Task: estimate the r2SCAN + T-matrix and Boltzmann transport result for interstitial zinc (Znᵢ) in α-gallia (charge +2, no free-carrier scattering, averaged over directions) (remark: this method missed its lab check on dopants that give free carriers; the defect's scattering is probably a little low).
Answer: 300 K lattice thermal conductivity at a defect density of 1E17 cm-3 16.3 W/m·K, κ_L at 300 K with 1 × 10¹⁸ defects/cm³ 16.3 W/m·K, k_L (300 K, defect conc. 1e19 cm⁻³) 15.9 W/m·K, lattice contribution to the thermal conductivity at 300 K with 1 × 10²⁰ defects per cm³ 13.2 W/m·K and κ_ph (T = 300 K, n_def = 1 × 10²¹ cm⁻³) 7.35 W/m·K

Q: What does r2SCAN + T-matrix and Boltzmann transport give for chlorine incorporated on the carbon sublattice (Cl_{C}) in 3C-carborundum (F4̄3m) (charge +2, 1 unpaired electron, no free-carrier scattering, 1e20 defects/cm³) (remark: this method missed its lab check on dopants that give free carriers; the defect's scattering is probably a little low; leaves out scattering by the defect's spin or reorientation; may not be converged in the phonon mesh)?
A: The lattice thermal conductivity (T = 300 K, boundary mean free path Λ_b = 20 nm) is 28.8 W/m·K, the lattice thermal conductivity (T = 300 K, boundary mean free path Λ_b = 100 nm) is 60.7 W/m·K and the lattice thermal conductivity (T = 300 K, boundary mean free path Λ_b = 1000 nm) is 106 W/m·K.

Task: estimate the HSE06 (partly with r2SCAN force constants) + T-matrix and Boltzmann transport result for lead incorporated on the gallium sublattice (Pb_{Ga}) in wurtzite gallium(III) nitride (charge -1, no free-carrier scattering, averaged over directions) (remark: the same calculation in r2SCAN missed its lab check on dopants that give free carriers; the defect's scattering is probably a little low).
Answer: 300 K lattice thermal conductivity at a defect density of 1E17 cm-3 236 W/m·K, κ_L at 300 K with 1 × 10¹⁸ defects/cm³ 221 W/m·K, k_L (300 K, defect conc. 1e19 cm⁻³) 169 W/m·K and lattice contribution to the thermal conductivity at 300 K with 1 × 10²⁰ defects per cm³ 76.6 W/m·K

Task: estimate the PBEsol (partly with r2SCAN force constants) + T-matrix and Boltzmann transport result for manganese incorporated on the zinc sublattice (Mn_{Zn}) in wurtzite zinc(II) oxide (charge +1, 4 unpaired electrons, no free-carrier scattering, averaged over directions) (remark: the same calculation in r2SCAN missed its lab check on dopants that give free carriers; the defect's scattering is probably a little low; leaves out scattering by the defect's spin or reorientation; from a small supercell, whose images affect the defect strongly; sensitive to a small gap between the defect's levels).
Answer: 300 K lattice thermal conductivity at a defect density of 1E17 cm-3 46.4 W/m·K, κ_L at 300 K with 1 × 10¹⁸ defects/cm³ 46.2 W/m·K, k_L (300 K, defect conc. 1e19 cm⁻³) 44.5 W/m·K, lattice contribution to the thermal conductivity at 300 K with 1 × 10²⁰ defects per cm³ 35.0 W/m·K and κ_ph (T = 300 K, n_def = 1 × 10²¹ cm⁻³) 16.5 W/m·K

Q: What does HSE06 (partly with r2SCAN force constants) + T-matrix and Boltzmann transport give for strontium incorporated on the silicon sublattice (Sr_{Si}) in beta-trisilicon tetranitride (P6₃/m) (charge -2, Sr relaxed off the site, like an interstitial beside a vacancy, no free-carrier scattering, 1e20 defects/cm³, averaged over directions) (remark: the same calculation in r2SCAN missed its lab check on dopants that give free carriers; the defect's scattering is probably a little low; this method makes the pure crystal's conductivity far too high)?
A: The κ_lat at 300 K with the defect modeled as a pure force-constant perturbation is 77.7 W/m·K.

Q: What does r2SCAN + T-matrix and Boltzmann transport give for interstitial sodium (Naᵢ) in bixbyite indium sesquioxide (Ia3̄) (charge +1, no free-carrier scattering) (remark: this method missed its lab check on dopants that give free carriers; the defect's scattering is probably a little low)?
A: The 300 K lattice thermal conductivity at a defect density of 1E17 cm-3 is 13.4 W/m·K, the κ_L at 300 K with 1 × 10¹⁸ defects/cm³ is 13.4 W/m·K, the k_L (300 K, defect conc. 1e19 cm⁻³) is 13.3 W/m·K, the lattice contribution to the thermal conductivity at 300 K with 1 × 10²⁰ defects per cm³ is 12.3 W/m·K and the κ_ph (T = 300 K, n_def = 1 × 10²¹ cm⁻³) is 8.80 W/m·K.

Task: estimate the r2SCAN + T-matrix and Boltzmann transport result for tungsten incorporated on the boron sublattice (W_{B}) in zinc blende boron monophosphide (F4̄3m) (neutral, 1 unpaired electron, 1e20 defects/cm³) (remark: this method missed its lab check; leaves out scattering by the defect's spin or reorientation; rough, as its electronic state depends on the k-points; the force constants are rough; sensitive to a small gap between the defect's levels).
Answer: lattice thermal conductivity (T = 300 K, boundary mean free path Λ_b = 20 nm) 24.7 W/m·K, lattice thermal conductivity (T = 300 K, boundary mean free path Λ_b = 100 nm) 49.6 W/m·K and lattice thermal conductivity (T = 300 K, boundary mean free path Λ_b = 1000 nm) 71.5 W/m·K

Task: estimate the r2SCAN + T-matrix and Boltzmann transport result for silicon incorporated on the zinc sublattice (Si_{Zn}) in IGZO (R3m) (ordered model, charge +2, no free-carrier scattering, 1e20 defects/cm³) (remark: this method missed its lab check on dopants that give free carriers; the defect's scattering is probably a little low; the real, disordered material conducts heat much less well).
Answer: κ_L ∥ c at 300 K 12.9 W/m·K

Task: estimate the r2SCAN + T-matrix and Boltzmann transport result for As on Te's site in ZnTe (F-43m) (charge -1, no free-carrier scattering) (remark: this method missed its lab check on dopants that give free carriers; the defect's scattering is probably a little low).
Answer: 300 K lattice thermal conductivity at a defect density of 1E17 cm-3 18.1 W/m·K, κ_L at 300 K with 1 × 10¹⁸ defects/cm³ 18.1 W/m·K, k_L (300 K, defect conc. 1e19 cm⁻³) 17.9 W/m·K, lattice contribution to the thermal conductivity at 300 K with 1 × 10²⁰ defects per cm³ 16.3 W/m·K and κ_ph (T = 300 K, n_def = 1 × 10²¹ cm⁻³) 10.3 W/m·K